Simulation summary

| crystal | symmetry | case | theory | remark | top zone-centre optical mode [1/cm] |
|---|---|---|---|---|---|
| Ti2NbC2N | Amm2 | - | r²SCAN | without LO-TO splitting | 612 |
| ZrTaSeTe3 | P3m1 | - | rev-vdW-DF2 | without LO-TO splitting | 246 |
| W4Si3Ge5 | Imm2 | - | r²SCAN | without LO-TO splitting | 368 |
| ZnMgO2 | C2/m | at 10 GPa | PBEsol | without LO-TO splitting | 570 |
| Ta4CN3 | P2/m | - | MACE-MPA-0 (machine-learned potential) | without LO-TO splitting | 677 |
| Al4GaN2P3 | I-4m2 | under biaxial strain of -0.8% in the (001) plane | r²SCAN | without LO-TO splitting | 626 |
| LiRb3I8 | Cm | - | PBEsol | without LO-TO splitting | 252 |
| AgSnF3 | P1 | - | PBEsol | without LO-TO splitting | 420 |